Calculated properties

Task: estimate the r2SCAN meta-GGA result for K4H2ClBr [P2/m] (+3% biaxial strain in the (001) plane, other dimensions held).
Answer: energy relative to the unstrained cell 5.113 meV/atom and mean in-plane stress, positive in tension 0.902 GPa

Task: estimate the PET-MAD-S 1.6 (machine-learned potential) result for GaB2P3 [P3m1] (+0.8% biaxial strain in the (0001) plane).
Answer: energy relative to the unstrained cell 1.612 meV/atom and mean in-plane stress, positive in tension 2.205 GPa

Q: What does DFT (PBEsol) give for Cs3TeO4F [P-43m] (+1.5% biaxial strain in the (111) plane)?
A: The energy relative to the unstrained cell is 1.407 meV/atom and the mean in-plane stress, positive in tension is 0.565 GPa.

Task: estimate the GAM result for MgCd₃SeTe₃ [R3m] ([112̄0]–[0001] shear strain: +3.6%).
Answer: energy relative to the unstrained cell 1.709 meV/atom and shear stress 0.419 GPa